crystal & system & method & DOS within ~0.2 eV of E$_F$ [states/eV per atom] & spin polarization near the Fermi level [%] & maximum atom-resolved spin moment [Bohr magnetons] \\
\hline
Mn4FePtNi4 & (110) film, about 9 Å thick (on the ordered crystal's own axes) & HSE06 & 0.191 & 8.01 & 4.303 \\